Task: estimate the DFT (r2SCAN) result for interstitial hydrogen in low-density amorphous InGaZnO₄ (5.24 g/cm³) (charge -1, hydroxyl configuration, O coordinated to Zn at 2.03 Å and In at 2.14 Å, second-nearest O to H at 1.99 Å) (remark: a learned potential made the glass; this method's wavenumbers just missed their lab check).
Answer: ω(O-H), harmonic stretch 3506 1/cm, O–H bond length 0.977 Å and Bader charge on H 0.59 e